Calculated properties

Compound; Symmetry; Case; Method; Calculated band-gap energy [eV]
Cd5SSe3Te; R3m; -; HSE06; 0.80
Ta5WMo4; P4/mmm; (110) surface, 6.8 Å film; HISS; 0.00
Y5SiSe5(100) slab; C2/m; 18.2 Å film; r2SCAN+SOC; 0.00
TaW3S6Se2; P-6m2; -; r2SCAN+D3(BJ); 0.00